| formula | system | theory | remark | activation energy of the reverse reaction from the separately adsorbed products [eV] | energy of the activated complex relative to the reactant in the gas phase [eV] |
|---|---|---|---|---|---|
| Si₂H₆* → 2 SiH₃* on Cl-precovered Mo(110) (5.3 Cl/nm²) | 1.12 nm² cell | optB88-vdW//rev-vdW-DF2 | the same calculation in rev-vdW-DF2 missed its lab check on clean surfaces' barriers; the layer rearranges into a higher form than its reference, and a lower one may exist | 0.94 | -1.95 |